Calculated properties

1. Cl-terminated m-HfO$_{2}$(-111) (9.2 Cl nm⁻²), ligand transfer Cl* + Htfac → tfac* + HCl (tfac = trifluoroacetylacetonate), which hands tfac to a top Hf atom (originally bonded to 4 O and 3 Cl), 1.31 nm² cell: RPBE//r²SCAN+rVV10 (remark: r2SCAN+rVV10 missed its lab check on barriers; a higher saddle may lie on the way; a lower path may exist; includes the strain of a crowded layer) activation barrier (from the adsorbed state) 1.75 eV, transition-state energy (relative to the separated reactants) 2.03 eV, overall barrier (largest rise from any state to a later one, desorption included) 2.03 eV
2. the aqueous cleavage of the Zn-O bond of Zn(OH)(H2O)2-OSn(OH)3 (a cluster model of an oxide of In, Ga, Zn or Sn, such as IGZO or ITO) by HF with H3O⁺, 3 further explicit waters, etchant at 1 mol/L, its parts already together, a path on which the metal first binds the new group: LC-ωPBE-D3(BJ)/SMD//B3LYP-D4 (remark: this method missed its lab check; includes the metal's uptake of water; the metal may hold too few waters; forms with a further bridge, which can be much lower, were left out) Gibbs energy of the product complex relative to the separated reactants (25 °C) -137.9 kJ/mol
3. N_Si–H complex near the SiO$_{2}$/Si(001) interface (model 3), 7.3 Å into the Si from interface 1: TASK (remark: one site in one model; one charge is only metastable; the passivant doesn't stay bonded at the defect; the same calculation in HSE06 missed its lab check) transition level above valence band of Si (+1/0) -0.80 eV
4. the reaction CH3NCHC(CH2)O* → CH3NCH* + CH2CO* on Ni/Si-terminated NiSi(010) (axes b < a < c): harmonic transition-state theory on optB88-vdW//rev-vdW-DF2 (remark: the same calculation in rev-vdW-DF2 missed its lab check on barriers) log10 of the forward rate constant in s⁻¹ (200 °C) 0.5, log10 of the forward rate constant in s⁻¹ (300 °C) 2.7, log10 of the forward rate constant in s⁻¹ (400 °C) 4.3, log10 of the backward rate constant in s⁻¹ (300 °C, per site at unit coverages) 1.6
5. amorphous In-Ga-Zn oxide (In:Ga:Zn = 2:1:3), In atom (bonded to 5 O; 3.93 Å from the defect) at interstitial H (charge -1; as a hydroxyl; nearest metals Zn at 2.3 Å, Zn at 2.4 Å, Zn at 2.5 Å, Zn at 2.6 Å and In at 2.8 Å): r2SCAN (remark: not checked against measurements; a learned potential made the glass; metals trap two of the electrons, and in HSE06 such forms are almost never as stable as charge +1; includes a lasting rearrangement of the glass; without the cell's charged background, about 0.2 eV higher per unit of positive charge; with the core hole its sign may differ) initial-state In 1s binding-energy shift (relative to its element's mean in the defect-free film) 0.29 eV, initial-state In 1s binding-energy shift (relative to the same atom without the defect) 0.40 eV
6. cubic diamond (carbon), substitutional Cl atom (ClC), net spin 3 μB at charge 0 and 2 μB at charge -1: r2SCAN (remark: the spin is unsure; such energies were too low in their lab check) vertical emission energy if radiative (electron capture at charge 0) 0.53 eV, vertical photoionization energy (electron release from charge -1) 1.34 eV, vertical emission energy if radiative (hole capture at charge -1) 3.02 eV, vertical photoionization energy (hole release from charge 0) 3.83 eV
7. glassy GeO$_{2}$, one Ar atom: transition-state theory on r²SCAN on r²SCAN+rVV10 geometries (remark: not checked against measurements; a learned potential made the glass; uncertain by an order of magnitude or more; a real film may be far more permeable) log10 of the permeability in mol/(m s Pa) (dilute gas, 25 °C, median over 5 cells) -34.4, log10 of the permeability in mol/(m s Pa) (dilute gas, 200 °C, median over 5 cells) -26.9, log10 of the permeability in mol/(m s Pa) (dilute gas, 400 °C, median over 5 cells) -23.1
8. interstitial fluorine in amorphous indium gallium zinc oxide (In:Ga:Zn = 1:1:4), mean over sites: HISS + transition-state theory with r²SCAN prefactors (remark: a learned potential made the glass; not checked against measurements; a lower hop is often missed; one hop doesn't show how mobile it is) log10 of the lowest-barrier hop's rate per second (charge -1, F moves to another place, at 100 °C) 1.3, log10 of the lowest-barrier hop's rate per second (charge -1, F moves to another place, at 250 °C) 4.5, log10 of the lowest-barrier hop's rate per second (charge -1, F moves to another place, at 400 °C) 6.3
9. the gas-phase dissociative ionization e⁻ + MgCpCl → MgCl⁺ + Cp + 2 e⁻: B2GP-PLYP-D3(BJ)//ωB97X-D3(BJ) (remark: not checked against measurements) thermochemical threshold energy at 0 K 11.35 eV
10. glassy Hf$_{2}$Si$_{2}$O$_{5}$N$_{2}$, reaction Si-N + H2 → Si-H + H-N of one molecule with one Si-N bond, at one 1.68 Å bond picked for a low transition state, with the attacked Si bonded to 2 O and 2 N, and the leaving N to 2 Si and 1 Hf at angles of 121° and 128° to the bond: PBE0-D3(BJ) on r²SCAN+rVV10 geometries (remark: barely checked against measurements; a learned potential made the glass; other bonds change too; probably about 0.2 eV too low, to judge by coupled cluster on molecules; the search is unsure in glasses with a metal; includes the molecule's move from another atom, where it may react more easily; the attacked bond doesn't fully break) activation barrier (from the molecule's lowest state beside the bond) 1.16 eV
11. β-gallium(III) oxide [C2/m], Sn–N complex (SnGa–NO), charge +1, spin 1/2, on the Ga site with 6 O at a mean 2.00 Å and the O site with 3 Ga at a mean 1.87 Å, about Cs symmetry, nucleus: O with 3 Ga at 1.82 to 1.95 Å, 2.93 Å from the atom with the most spin, mean of 2 alike: HSE06 principal ¹⁷O hyperfine value (smallest in size) 1.13 MHz, principal ¹⁷O hyperfine value (middle in size) 1.25 MHz, principal ¹⁷O hyperfine value (largest in size) -5.95 MHz, core-polarization part of the isotropic ¹⁷O hyperfine coupling 1.73 MHz
12. bare anatase TiO2(101), C atom (bonded to N and 2 C; C-N 1.35 Å, C-C 1.40 to 1.41 Å) of intact adsorbed benzotriazole, coverage 0.86 per nm²: r²SCAN ΔSCF on r²SCAN+rVV10 geometries (remark: not checked against measurements) core-level C 1s binding-energy shift (relative to C bonded to N and 2 C in gaseous benzotriazole, 1.36, 1.39 and 1.41 Å from its heavy neighbours) -0.30 eV, initial-state part of the C 1s shift (relative to C bonded to N and 2 C in gaseous benzotriazole, 1.36, 1.39 and 1.41 Å from its heavy neighbours) 0.77 eV, final-state (screening) part of the C 1s shift (relative to C bonded to N and 2 C in gaseous benzotriazole, 1.36, 1.39 and 1.41 Å from its heavy neighbours) -1.07 eV
13. amorphous In-Ga-Zn oxide (In:Ga:Zn = 1:1:2), Ga atom (bonded to 4 O at 1.82 to 1.86 Å) (the highest in coupling of 3 such), defect-free, quenched sample 7: HSE06 on r²SCAN geometries (remark: such values missed their lab check; a learned potential made the glass) quadrupole coupling C_Q of ⁷¹Ga 21.3 MHz
14. CH$_{3}$CH$_{2}$OH* dissociation into CH$_{3}$CH$_{2}$O* + H* on the Ru(0001) surface at an acac coverage of 2.5 nm⁻², 1.59 nm² cell, acac: acetylacetonate: r²SCAN+rVV10//rev-vdW-DF2 (remark: the same calculation in rev-vdW-DF2 missed its lab check on clean surfaces' barriers; the barrier may be too high, as the path starts above the reactants' lowest state) activation barrier from the adsorbed reactant 1.00 eV
15. Mn-on-W substitution at the tetragonal-WSi$_{2}$(110)/3C-SiC(111) coincidence interface, Si-terminated on the SiC side, one solute atom per 0.71 nm², matched at 4:9 surface cells, rotated by 0.2°, SiC strained by -1.7% and -2.5%: PBEsol (remark: the same calculation in r2SCAN missed its lab check; an idealized interface, with no sites tried inside the SiC) Rice-Wang change in the work of separation per solute atom (negative if embrittling) (solute on the WSi2 fracture surface) 0.13 eV
16. SiH$_{2}$Cl adsorbed on Si-terminated CoSi$_{2}$(111) with 3.4 EtCp groups per nm² adsorbed beforehand, 1.49 nm² cell: r²SCAN+rVV10//rev-vdW-DF2 (remark: the same calculation in rev-vdW-DF2 missed its lab check on clean surfaces; the layer has a lower arrangement that the search missed) formation energy (against SiH4(g), HCl(g) and H2(g)) -1.03 eV
17. gas-phase ligand exchange Hf(N(CH3)2)3Cp + BH3 → HfH(N(CH3)2)2Cp + BH2N(CH3)2: PW6B95-D3(BJ)//ωB97X-D3(BJ) (remark: not checked against measurements) reaction enthalpy at 298 K -85.1 kJ/mol
18. IGZO [P2/m], F–Si complex ($\mathrm{F_{i}}$–$\mathrm{Si_{Ga}}$), with its cations ordered, net spin 1 μB at charge +1 and 0 μB at charge 0, in a metastable form at charge 0: HSE06 (remark: the same atoms are lower as another defect; such energies were too low in their lab check) vertical emission energy if radiative (electron capture at charge +1) 0.35 eV, vertical photoionization energy (hole release from charge +1) 2.67 eV
19. H interstitial in amorphous In-Ga-O (In:Ga = 1:2), 180-atom sample no. 8: HSE06 + transition-state theory with r²SCAN prefactors (remark: a learned potential made the glass; the activation energy is too high, to judge by measurements) log10 of the defect's diffusivity in cm²/s (charge +1, at 100 °C) -22.0, log10 of the defect's diffusivity in cm²/s (charge +1, at 200 °C) -17.5, log10 of the defect's diffusivity in cm²/s (charge +1, at 300 °C) -14.6, log10 of the defect's diffusivity in cm²/s (charge +1, at 400 °C) -12.6
20. gallium(III) nitride, Ca–B complex (CaGa–BGa), charge 0, spin 1/2, about Cs symmetry, nucleus: Ga with 4 N at 1.93 to 1.96 Å, 1.96 Å from the atom with the most spin: PBEsol on HSE06 geometries quadrupole coupling eQVzz/h of ⁶⁹Ga 9.34 MHz, net spin on the atom (in its Voronoi cell) 0.000 electrons
21. HfSiO4 [I41/amd], P on Si's site next to Ti on Hf's site, charge -1, spin 1, about Cs symmetry, nucleus: Hf with 8 O at 2.12 to 2.31 Å, 3.6 Å from the atom with the most spin: HSE06 (remark: hardly checked against measurements for such a metal; the isotropic part lacks core polarization) principal ¹⁷⁷Hf hyperfine value (smallest in size) 2.01 MHz, principal ¹⁷⁷Hf hyperfine value (middle in size) 2.07 MHz, principal ¹⁷⁷Hf hyperfine value (largest in size) 2.39 MHz
22. Be segregated at the Σ9 (114)[1-10] symmetric tilt grain boundary in bcc Mo, one solute atom per 0.84 nm²: RPBE (remark: only its sign in r2SCAN was checked against measurements) Rice-Wang change in the work of separation per solute atom (negative if embrittling) (solute left where the cleavage finds it) -0.21 eV
23. hydroxylated α-cristobalite SiO$_{2}$(101) with 4.9 single silanols per nm², reaction O-Mn(iPr-amd)* + NH3 → O-Mn(NH2)* + HiPr-amd (co-reactant's ligand exchange; following O-H* + Mn(iPr-amd)2 → O-Mn(iPr-amd)* + HiPr-amd; the grafted Mn is bonded to one O and one OH of the surface; iPr-amd = N,N'-diisopropylacetamidinato), 1.63 nm² cell: r²SCAN+rVV10 (remark: this method missed its lab check on barriers; a barrierless path may exist) activation barrier (from the adsorbed state) 0.90 eV, transition-state energy (relative to the separated reactants) 0.03 eV, reverse barrier (from the adsorbed products) 0.03 eV
24. reaction RhCl(CO)2* → Rh(CO)2* + Cl* on Si-terminated MnP-type RhSi(011) (axes b < a < c) precovered with 7.6 CH3 per nm², 1.58 nm² cell: rev-vdW-DF2 (remark: this method missed its lab check on clean surfaces' barriers; the surface itself rearranges; the layer rearranges into a higher form than its reference, and a lower one may exist; the barrier may be too high, as the path starts above the reactants' lowest state; the search may have missed a lower arrangement of the layer) activation barrier from the adsorbed reactant 0.51 eV
25. amorphous oxide with a metal composition of In:Ga:Zn = 2:3:1, O atom (bonded to 2 In and 1 Ga; to 3 In without the defect; 2.18 Å from the defect) at an O vacancy (charge +2; the missing O was bonded to 1 In, 1 Ga and 1 Zn; nearest metals Zn at 1.7 Å, Ga at 1.9 Å, In at 2.3 Å, Ga at 3.5 Å and Ga at 3.8 Å): r2SCAN (remark: not checked against measurements; a learned potential made the glass; without the cell's charged background, about 0.2 eV higher per unit of positive charge; with the core hole its sign may differ) initial-state O 1s binding-energy shift (relative to its element's mean in the defect-free film) -0.07 eV, initial-state O 1s binding-energy shift (relative to the same atom without the defect) 0.65 eV
26. O vacancy near the interface of HfO2/SiO2 on Si(001) (model 2), 0.5 Å into the Si from interface 1, the upper (001) face of Si against SiO2, total charge 0, reaction: Si-Si + H2O → Si-OH + H-Si: r²SCAN + harmonic transition-state theory (remark: one path at one site in one model; only H's modes are counted, with one too many at the saddle; no tunnelling; not checked against measurements) kinetic isotope effect on the forward rate, hydrogen over deuterium (at 125 °C) 2.1, kinetic isotope effect on the forward rate, hydrogen over deuterium (at 400 °C) 1.5, kinetic isotope effect on the reverse rate, hydrogen over deuterium (at 125 °C) 0.8, kinetic isotope effect on the reverse rate, hydrogen over deuterium (at 400 °C) 0.9
27. adsorbate-free β-Si$_{3}$N$_{4}$(0001), surface N atom (bonded to 2 Si, and to C of the adsorbate; 0.2 Å below the adsorbate-free surface's top heavy atom) beside reacted octafluorocyclobutane (split into C4F5 (on N and Si) and 3 × F (on Si)), coverage 0.67 per nm²: r²SCAN on r²SCAN+rVV10 geometries (remark: the surface is metastable, as it has a lower form; other products may be lower) Bader charge of N (ground state) -1.84 e, Bader charge of N (with the core hole, counting its charge) -1.49 e
28. TiB2 [P6/mmm], interstitial Cl, under 1 bar each of HCl and H2, if no compound forms: PBEsol on rescaled r²SCAN geometries (remark: not checked against measurements) log10 of the solubility in Cl atoms per host atom (100 °C) -173.6, log10 of the solubility in Cl atoms per host atom (400 °C) -98.8, log10 of the solubility in Cl atoms per host atom (800 °C) -64.0
29. clean Rh(111), surface Rh atom (bonded to 9 Rh, and to Cl and Ta of the adsorbate; 0.1 Å above the adsorbate-free surface's top heavy atom; one of 2 alike) beside the adsorbed product of the step TaCl5 → TaCl4* + Cl*, coverage 1.01 per nm²: RPBE ΔSCF on r²SCAN+rVV10 geometries (remark: its lab check passed, but had no case like this; the product may have lower forms) core-level Rh 3d5/2 binding energy (from the Fermi level, calibrated to one measured line) 306.95 eV, core-level Rh 3d5/2 binding-energy shift (relative to the substrate's own line) -0.27 eV
30. amorphous SiBCN with 8% H (modelled as Si28B24N54C8H10), reaction B-C + HBr → B-Br + H-C of one molecule with one B-C bond, at one 1.55 Å bond picked as typical, with the attacked B bonded to 2 N and 1 C, and the leaving C to 2 B and 2 Si at angles of 99°, 111° and 118° to the bond: PBE0-D3(BJ) on r²SCAN+rVV10 geometries (remark: the glass is a bond-switching model; this glass's gap and easiest reactions may be those of defects; the molecule splits at another bond first) calculated gap of the cell at Γ (in the product) 4.33 eV
31. the aqueous cleavage of the Si-Ge bond of SiH(GeH3)(OH)-GeH3 (a cluster model of SiGe) by water (helped by NH3), 3 further explicit waters, etchant at 1 mol/L, associative path: r²SCAN-D4/SMD//B3LYP-D4 (remark: this method missed its lab check; ωB97M-V's barriers for Ge and SiGe are far above those from measured etch rates) Gibbs energy barrier at 25 °C (largest rise from the reactants or any minimum reached first) 38.7 kJ/mol, log10 of the Eyring rate per bond in s⁻¹ (25 °C, 1 mol/L of etchant) 6.0
32. h-BN [P63/mmc], Be on B's site next to C on B's site, at the measured lattice, charge 0, Cs symmetry, local vibrational mode: the only one: r2SCAN (remark: may lie within the host's longitudinal optical band) share of the mode's kinetic energy (on the defect's C) 0.36, share of the mode's kinetic energy (on an N 1.32 Å from the defect's C) 0.17, share of the mode's kinetic energy (on a nearby B) 0.07, share of the mode's kinetic energy (on an N 1.38 Å from the defect's C) 0.04, share of the mode's kinetic energy (on an N 1.39 Å from the defect's C) 0.02, angle of the motion from the c axis (for the defect's C) 90 degrees